First-principles data

At the PBEsol level, In<sub>2</sub>Ga<sub>3</sub>P<sub>4</sub>Sb in Cm, No. 8 shows a mean atomic volume of 24 A^3/atom. At the r2SCAN level, ZrTi2V in P4/mmm shows a mean atomic volume of 18 A^3/atom.